DFT results

With MACE-MPA-0 (machine-learned potential), we obtain for Bi replacing Sn (Bi$_{Sn}$) (site 2 of 2) in Ag3 Sn2 Zn3 (Pmm2) (1 in 8) (remark: doubtful: it relaxed to a cell whose proportions differ from the given one's by over 8%) an energy of substitution of 0.18 eV.
Calculations on a neutral S monovacancy (V$_{S}$) (site 2 of 5) in S5 Sb4 Se1 (P1) (30-atom cell) with HSE06@PBE yield a computed maximum bandgap in the neighbourhood of the Fermi energy of 0.536 eV and a computed energy gap between occupied and unoccupied states of 0.536 eV.